First-principles data

DFT (PBE) predicts that L12 TaCo3 has a c44 of 174.6 GPa, a Poisson's ratio (Voigt–Reuss–Hill average) of 0.265, a longitudinal wave speed cL in a polycrystal of 5.904 km/s, a transverse wave speed cT in a polycrystalline solid of 3.339 km/s and a Debye temperature derived from elastic moduli of 483.1 K.
PET-OMat-S (machine-learned potential) gives In5Al2P5Sb2 (R3m) a c44 of 24.83 GPa, a Poisson's ratio (Voigt–Reuss–Hill average) of 0.280, an estimated Vickers hardness (empirical correlation) of 4.207 GPa, a longitudinal wave speed cL in a polycrystal of 4.527 km/s, a transverse wave speed cT in a polycrystalline solid of 2.502 km/s and a Debye temperature derived from elastic moduli of 275.4 K.